Calculated properties

hexagonal Na3Sb, on the lattice of Na3Bi | DFT (PBE) | C33: 39.15 GPa | C44: 7.16 GPa | Poisson's ratio ν_H in the Hill approximation: 0.235 | polycrystalline longitudinal sound velocity: 3.372 km s⁻¹ | aggregate shear-wave velocity V_S: 1.984 km s⁻¹ | θ_D from the mean sound velocity: 207.2 K